Bi₂MnInO₆ in P1, No. 1
functional: r2SCAN+U
valence band edge splitting ΔE_v between spin channels: 0.62 eV
E_CBM(opposite spin) − E_CBM: 1.18 eV

SrFeRuGe₂ in I4̄m2, No. 119
functional: r²SCAN
Ge 4p electron count per atom (filled states): 3.2
mean energy of the filled germanium 4p states measured from the Fermi level: -3.15 eV

Fe4Pt15Cu in P4/mmm
functional: r²SCAN
avg. Bader charge (Fe): 1.05 e
avg. Bader charge (Pt): -0.31 e
avg. Bader charge (Cu): 0.48 e

Rh₂PdZn₃ in Cmmm, No. 65
functional: r²SCAN
Rh–Zn nearest-neighbor distance: 2.58 Å
Pd–Zn nearest-neighbor distance: 2.60 Å

KThReN₄ in P2₁/m, No. 11
functional: r2SCAN shifted to the HSE06 gap
absorption threshold for vertical transitions at α = 1 μm⁻¹: 3.62 eV
calculated absorption edge offset above E_g: 0.16 eV
absorption threshold for vertical transitions at α = 10 μm⁻¹: 3.72 eV
direct absorption coefficient at 589 nm: 0.00 per μm
ideal solar conversion efficiency of a 0.5 micron thick PV cell without phonon-assisted absorption: 0.8 %

LaNb₂Ir₂ in I4/mmm, No. 139, 193Ir Mössbauer spectrum
functional: r²SCAN
δ(Ir) relative to metallic Ir: 2.74 mm/s

Sm₂Fe₁₂P₇ in P6̄, No. 174
functional: r²SCAN
cell volume per atom: 12.9 Å3/atom

La₂MgAu₄Ga₃ in P4̄m2, No. 115
functional: r²SCAN
avg. Bader charge (La): 1.63 e
avg. Bader charge (Mg): 1.52 e
avg. Bader charge (Au): -1.37 e
avg. Bader charge (Ga): 0.22 e